DFT results

Calculations on the (11-20) surface of MgYRh4Sb2 in R-3m (6.7 Å film) with DFT-HSE06 yield a calculated E_gap of 0.0 eV.